r²SCAN gives CeCa2LiSeS3 (Cmcm) a flatness of the minimum-surface-energy crystal shape of 1.1, a Wulff area ratio A_{hkl}/A_total for the dominant form of 49 % and a Wulff-shape surface energy Σγ_hkl A_hkl/ΣA_hkl of 0.62 J m⁻². HSE06 gives KBe6IBr12 (R-3) a theoretical E_g^dir of 4.09 eV. r2SCAN+rVV10 predicts that Pd8Rh9Mn4Mg12Sr2 (R3m) has a ΔH_f of -0.51 eV per atom. HSE06 gives AlCuTeS (I212121) a theoretical E_g^dir of 1.85 eV, a crystallographic density D_x of 4.53 g cm⁻³ and an energy relative to competing phases of 66 meV atom⁻¹. r²SCAN predicts that Ta5TiC2N (Cm) has a ΔH_f of -0.85 eV per atom. r2SCAN+U gives V15KF48 (P-1) a ΔH_f of -3.15 eV per atom. r²SCAN gives the (210) surface plane of ThYSi2 (P21/m) (remark: on (210), next to Si and Th, at a higher saddle than the lowest, with the bond at 1.25 Å) a transition-state (TS) energy for N2 splitting at the r2SCAN level of -0.10 eV. r²SCAN gives Ti2TaC2Bi (P63/mmc) a bulk modulus B of 160 GPa. r²SCAN predicts that the (101) surface plane of SnCd2GeN4 (I-4) (remark: may be polar) has a surface energy per unit area of 1.93 J m⁻². r²SCAN gives hydrogen at an interstitial site in C49 TiGe2 (remark: in a cell of 12 atoms) a binding energy for single-H insertion of -1.23 eV and a lattice volume expansion due to a single hydrogen interstitial of 5.2 Å^3. HSE06 predicts that La3Li3Sb4 (I-43d) has a theoretical bandgap of 0.62 eV. r²SCAN gives MoPtMgO6 (P312) a bulk modulus B of 130 GPa.